Within r²SCAN-D4//ωB97X-D3(BJ), the gas-phase dissociative electron attachment e⁻ + SiMe(OSiH3) → SiMe + SiH3O⁻ (remark: not checked against measurements) is found to have a thermochemical threshold at 0 K of 2.06 eV.
Within ωB97M-V//ωB97X-D3(BJ), the electron-attachment-induced cleavage of vapor-phase CrO2F into neutral CrOF and the atomic oxygen anion (remark: not checked against measurements; unsure, as CCSD(T) disagrees) is found to have a thermochemical threshold at 0 K of 2.77 eV.
the gas-phase dissociative ionization e⁻ + thd → (CH3)3CC(O)CHCO + tBu⁺ + 2 e⁻ (parent molecule: the neutral radical of the 2,2,6,6-tetramethyl-3,5-heptanedionato ligand) was studied in B2GP-PLYP-D3(BJ)//ωB97X-D3(BJ) (remark: not checked against measurements), where its thermochemical threshold at 0 K equals 7.45 eV.
the gas-phase dissociative electron attachment e⁻ + HfCl2(OH) → HfCl2 + OH⁻ was studied in B2GP-PLYP-D3(BJ)//ωB97X-D3(BJ) (remark: not checked against measurements; spin-contaminated), where its thermochemical threshold at 0 K equals 3.99 eV.
Within CCSD(T)//ωB97X-D3(BJ), the gas-phase DEA reaction TeF3 + e⁻ → TeF2⁻ + F (remark: not checked against measurements) is found to have a thermochemical threshold at 0 K of 1.06 eV.
Within CCSD(T)//ωB97X-D3(BJ), the gas-phase dissociative ionization e⁻ + PCl2(SH) → PCl2 + SH⁺ + 2 e⁻ (remark: not checked against measurements) is found to have a thermochemical threshold at 0 K of 12.95 eV.
the dipolar dissociation (DD) channel e⁻ + MoFCl2 → Cl⁻ + [MoFCl]⁺ + e⁻ (gas phase) was studied in PBE0-D3(BJ)//ωB97X-D3(BJ) (remark: not checked against measurements), where its thermochemical threshold at 0 K equals 9.27 eV.
Within B2GP-PLYP-D3(BJ)//ωB97X-D3(BJ), the gas-phase ion-pair formation e⁻ + pyrazole → C3H3N2⁺ (SMILES C1=C[N]N=C1) + H⁻ + e⁻ (remark: not checked against measurements) is found to have a thermochemical threshold at 0 K of 13.56 eV.
the gas-phase dissociative electron attachment e⁻ + BH2(SiMe3) → BH2⁻ + SiMe3 was studied in B2GP-PLYP-D3(BJ)//ωB97X-D3(BJ) (remark: not checked against measurements; a ground state's spin is unsure), where its thermochemical threshold at 0 K equals 3.47 eV.
Within CCSD(T)//ωB97X-D3(BJ), ion-pair production in the gas phase (e + Rh(CO)(N2) → N2⁺ + Rh(CO)⁻ + e) (remark: not checked against measurements; some of this molecule's thresholds have a large triples correction) is found to have a thermochemical threshold at 0 K of 14.92 eV.
Within B2GP-PLYP-D3(BJ)//ωB97X-D3(BJ), the gas-phase dissociative ionization e⁻ + SiF(NMe2)3 → SiF(NMe2)2⁺ + NMe2 + 2 e⁻ (remark: not checked against measurements) is found to have a thermochemical threshold at 0 K of 10.09 eV.
Within PBE0-D3(BJ)//ωB97X-D3(BJ), the gas-phase dissociative ionization e⁻ + As(tBu)Cl2 → AsCl2⁺ + tBu + 2 e⁻ (remark: not checked against measurements) is found to have a thermochemical threshold at 0 K of 11.01 eV.